Computed values

At the r2SCAN+rVV10 level, an O atom (in C2H7HfO3Zn; bonded to H and Hf; accepting an H bond from O) of the adsorbed product of the step Hf-O-H* + ZnEt2 → Hf-O-ZnEt* + C2H6 (earlier: HfCl4 binds at O-H and loses Cl as HCl, then H2O replaces the grafted group's Cl with OH, releasing HCl (three times)) on α-cristobalite SiO2 (101) with silanol number αOH = 4.9 nm⁻² (single silanols) (coverage 0.61 per nm²) (remark: the product may have lower forms) shows a bond length O-H of 0.96 Å, a bond length O-Hf of 1.98 Å, a hydrogen-bond length from H to its acceptor (accepted from O) of 1.94 Å and a height above the adsorbate-free surface's top heavy atom of 1.7 Å.